Calculated properties

compound & space group & theory & remark & highest zone-center phonon frequency [cm⁻¹] \\
\hline
MgZn2O3 & P63mc & r2SCAN & without LO-TO splitting & 644 \\
K2La2SSe3 & P3m1 & SevenNet-0+D3(BJ) (machine-learned potential) & without LO-TO splitting & 225 \\